When PbFe4As10O22 (P-1) is calculated with r²SCAN+U+rVV10, the As–O nearest-neighbor distance is 1.74 Å, the Fe–O nearest-neighbor distance is 1.95 Å and the Pb–O nearest-neighbor distance is 2.52 Å.

We ran DFT-HSE06 on Sr2CdIrO6 (P21/c) and found that its theoretical minimum direct band gap is 2.05 eV.

We ran r²SCAN+rVV10 on YRhBi2 (I4/mmm) and found that its magnetization is 0.058 T and its electron spin polarisation at ε_F is 11 %.

When VOF2 (C2) is calculated with r²SCAN+U, the T_ord (mean field) is 188 K and the θ_CW is 52 K.